Crystal; Space group; Functional; Result
TaBO4; I41/amd; HSE; calculated band gap 5.25 eV
NaBeN; P4/nmm; r²SCAN; "density 2.69 g/cm³; energy above competing phases 83 meV/atom; cohesive energy 3.88 eV/atom"